{"formula": "ordered Zn0.75Cd0.25Cl2", "sg": "R-3m, no. 166", "xc": "r2SCAN+D3(BJ)", "calculated largest gap near EF [eV]": 4.690, "calculated occupied-unoccupied gap [eV]": 4.690}
{"formula": "ordered In0.5Ga0.5As0.25P0.75", "sg": "R3m, no. 160", "case": "neutral As-site vacancy (V_As), 32-atom supercell", "xc": "PBE", "average outward breathing displacement of the defect's nearest neighbours [Å]": -0.198, "maximum atomic displacement in the host lattice [Å]": 0.357}